With r2SCAN+rVV10, we obtain for a surface Al atom (bonded to 6 Al, and to C of the adsorbate; 0.6 Å above the adsorbate-free surface's top heavy atom) beside the adsorbed product of the step GaMe3 → GaMe2* + Me* on adsorbate-free Al(111) (adsorbate coverage of 0.91 per nm²) (remark: the product may have lower forms) a shortest Al–Al bond length of 2.88 Å, an Al-Al bond length (max) of 2.89 Å and an aluminum–carbon bond distance to the adsorbate of 2.01 Å.